Simulation summary

Sb4Te3SeBr4 (No. 156) | r2SCAN+D3(BJ) | bulk modulus B 23 GPa
NbNiCuAl (I-4m2) | MACE-MPA-0 (machine-learned potential) | bulk modulus B 175 GPa
Hf3NbC2Si2 (No. 156) | DFT (PBEsol) | bulk modulus B 185 GPa
FeAl5 (Pmma) | DFT (PBEsol) | bulk modulus B 104 GPa
Ba3CaMg2 (No. 123) | PET-OMat-S (machine-learned potential) | bulk modulus B 12 GPa
BeCu2I4 (No. 121) | DFT (PBEsol) | bulk modulus B 28 GPa
LuO2 (No. 12) | MACE-MPA-0+D3(BJ) (machine-learned potential) | bulk modulus B 177 GPa
ScMn2Ga4 (No. 139) | MACE-MPA-0 (machine-learned potential) | bulk modulus B 80 GPa
Zr3Se2 (No. 139) | DFT (PBEsol) | bulk modulus B 75 GPa
Y3Sc3AsS5 (No. 8) | DFT (r2SCAN) | bulk modulus B 97 GPa
BaAuSbTe3 (P21/m) | DFT (PBEsol) | bulk modulus B 33 GPa
V3WIr4 (No. 44) | PET-OMat-S (machine-learned potential) | bulk modulus B 275 GPa
La3Ir3Ga2 (Cmcm) | DFT (PBEsol) | bulk modulus B 94 GPa
Fr2Ag4Cu2Te3S (Cm) | PET-MAD-S 1.6 (machine-learned potential) (remark: doubtful: it relaxed to a cell whose proportions differ from the given one's by over 8%) | bulk modulus B 13 GPa
ZrCoSi3 (No. 65) | DFT (PBEsol) | bulk modulus B 164 GPa
Nb5W3 (No. 65) | DFT (PBEsol) | bulk modulus B 230 GPa